Calculated properties

DFT (LDA) predicts that tetragonal TiSiC2 in No. 115 has a CBM effective mass of 0.49 mₑ.
PBEsol+U gives orthorhombic Cu2MgSiSe2Te2 in No. 42 a CBM effective mass of 0.14 mₑ.
DFT-r2SCAN predicts that RaAl2H6 in R3m has a CBM effective mass of 0.63 mₑ.
DFT-PBEsol gives Ca2C4N4SeS3 in P1 (remark: doubtful) a CBM effective mass of 1.26 mₑ.
DFT-r2SCAN predicts that tetragonal MgSeO4 in No. 82 has a CBM effective mass of 0.67 mₑ.
DFT-PBEsol predicts that cubic Mg6SiO8 in No. 225 has a CBM effective mass of 0.37 mₑ.
DFT-r2SCAN predicts that orthorhombic Pb5Se4Te in No. 71 (remark: doubtful) has a CBM effective mass of 0.16 mₑ.
SG4 gives BeCd3S2Se2 in R3m a CBM effective mass of 0.12 mₑ.
WC predicts that Rb2CdF2I2 in I4/mmm has a CBM effective mass of 0.38 mₑ.
DFT-r2SCAN predicts that orthorhombic YGaBAs3 in No. 20 has a CBM effective mass of 0.18 mₑ.
AM05 predicts that orthorhombic Al3BP3N in No. 25 has a CBM effective mass of 0.61 mₑ.
HLE16 gives Cu2GeSSe2 in Cmc21 a CBM effective mass of 0.18 mₑ.
TASK gives monoclinic CaPbTeBr2 in No. 10 a CBM effective mass of 0.43 mₑ.
SCAN+rVV10 gives rhombohedral Al7P5As2 in No. 160 a CBM effective mass of 0.32 mₑ.
TASK gives tetragonal YAgF4 in No. 123 a CBM effective mass of 0.69 mₑ.
DFT-PBEsol predicts that In2Ga2Al3As7 in R3m (remark: doubtful: the gap is so narrow that the bands may be inverted) has a CBM effective mass of 0.04 mₑ.
PBEsol+D3(BJ) gives trigonal InSiCN in No. 156 a CBM effective mass of 0.22 mₑ.
DFT-r2SCAN predicts that Ca6Se3Te2S in C2/m (remark: doubtful) has a CBM effective mass of 0.40 mₑ.
DFT-HSE06 predicts that monoclinic Sr2LaNbO6 in No. 12 (remark: doubtful) has a CBM effective mass of 0.81 mₑ.
DFT-PBEsol gives triclinic GaPO2S2 in No. 1 a CBM effective mass of 0.93 mₑ.
r²SCAN+D4 predicts that rhombohedral InAlS3 in No. 160 has a CBM effective mass of 0.52 mₑ.
TASK predicts that orthorhombic SiTeS in No. 24 has a CBM effective mass of 0.60 mₑ.
GFN1-xTB (tight binding) predicts that B3N2P in R32 (remark: doubtful) has a CBM effective mass of 1.31 mₑ.
mBEEF gives tetragonal RbNaCdSe2 in No. 119 a CBM effective mass of 0.24 mₑ.
DFT-r2SCAN gives rhombohedral Mg2HgZn2Se5 in No. 160 a CBM effective mass of 0.13 mₑ.
DFT (LDA) gives tetragonal Ga5PAs4 in No. 82 a CBM effective mass of 0.04 mₑ.
DFT-PBEsol gives orthorhombic Ba4SbBr5 in No. 71 a CBM effective mass of 0.43 mₑ.
DFT-r2SCAN predicts that monoclinic Ba2SrAl2AsP3 in No. 8 has a CBM effective mass of 0.36 mₑ.
r²SCAN+D3(BJ) predicts that monoclinic BaSr3CaO5 in No. 8 has a CBM effective mass of 0.54 mₑ.
DFT-r2SCAN predicts that trigonal BaLuO6I in No. 149 has a CBM effective mass of 0.58 mₑ.
LDA (VWN) gives rhombohedral Ba2CdTeO6 in No. 148 a CBM effective mass of 0.26 mₑ.
DFT (LDA) predicts that orthorhombic PbCd3SeTe3 in No. 25 has a CBM effective mass of 0.24 mₑ.